First-principles data

crystal, symmetry, case, method, remark, result
Be4Si3BC3N, P3m1, -, DFT (r2SCAN), -, cell volume per atom 9 Å^3/atom
Pt4Br5F11, P1, (100) surface, r2SCAN+rVV10, from the mean of two unlike faces, ionization potential (semilocal DFT) 7.84 eV; electron affinity χ from a semilocal functional 6.48 eV
Na4Li11Sr8CuSi8O32, I-4, -, DFT (r2SCAN), -, cell volume per atom 12 Å^3/atom
Ra7Ba25O32, Pm-3m, (100) surface plane, DFT (r2SCAN), -, γ_surf 0.4 J/m^2